DFT results

crystal, symmetry, system, method, result
zinc-blende cadmium monosulfide, -, -2% biaxial strain in the (001) plane, PET-OMat-S (machine-learned potential), E_strain 3.373 meV per atom; average in-plane stress (tensile positive) -1.028 GPa
Mg₃ZnO₄, "C2/m, No. 12", +1% biaxial strain in the (001) plane, PET-OMat-S (machine-learned potential), E_strain 1.728 meV per atom; average in-plane stress (tensile positive) 2.784 GPa
Sn₃SeTe₂, "C2/m, No. 12", "+1.6% uniaxial strain along [010], other dimensions held", DFT (r2SCAN), "E_strain 1.869 meV per atom; uniaxial stress (+ tensile, − compressive) 1.226 GPa"
orthorhombic strontium zirconium trioxide, "Pnma, No. 62", +0.75% biaxial strain in the (001) plane, SevenNet-l3i5+D3(BJ) (machine-learned potential), E_strain 1.242 meV per atom; average in-plane stress (tensile positive) 1.898 GPa
FeB-type manganese monoboride, -, "+4.5% biaxial strain in the (001) plane, other dimensions held", SevenNet-0 (machine-learned potential), E_strain 43.90 meV per atom; average in-plane stress (tensile positive) 18.19 GPa
In₃GaP₂As₂, "Cm, No. 8", +1% biaxial strain in the (001) plane, DFT (PBE), E_strain 1.502 meV per atom; average in-plane stress (tensile positive) 0.929 GPa
Ta₅TiC₆, "Cmmm, No. 65", "+1.5% uniaxial strain along [100], other dimensions held", PET-MAD-S 1.6 (machine-learned potential), "E_strain 4.433 meV per atom; uniaxial stress (+ tensile, − compressive) 8.391 GPa"
Ta₅NbC₆, "Pmmm, No. 47", "+1.5% biaxial strain in the (001) plane, other dimensions held", PET-MAD-S 1.6 (machine-learned potential), E_strain 8.888 meV per atom; average in-plane stress (tensile positive) 8.237 GPa
2H-PbI2, P-3m1, "-2.25% biaxial strain in the (0001) plane, other dimensions held", DFT-LDA, E_strain 5.470 meV per atom; average in-plane stress (tensile positive) -1.046 GPa
stannite Cu₂HgSiTe₄, -, -1.2% biaxial strain in the (001) plane, MACE-MPA-0 (machine-learned potential), E_strain 1.415 meV per atom; average in-plane stress (tensile positive) -0.654 GPa
InGa3Al2P6, Cm, "+2.4% biaxial strain in the (100) plane, other dimensions held", GFN1-xTB (tight binding), E_strain 12.88 meV per atom; average in-plane stress (tensile positive) 3.611 GPa
trigonal tellurium, "P3₁21, No. 152", -0.75% uniaxial strain along [11-20], DFT (r2SCAN), "E_strain 0.094 meV per atom; uniaxial stress (+ tensile, − compressive) -0.096 GPa"